monoclinic ZrO2 (P21/c), Si on Zr's site next to Y on Zr's site, charge 0, spin 1/2, about C1 symmetry, nucleus: Zr with 7 O at 2.05 to 2.27 Å, 2.27 Å from the atom with the most spin by r2SCAN on HSE06 geometries (remark: a lower, rearranged state exists; the isotropic part lacks core polarization; in a test radical the isotropic part was over 25% off the all-electron value) -> axial ⁹¹Zr hyperfine coupling b (A∥ = a + 2b) 0.42 MHz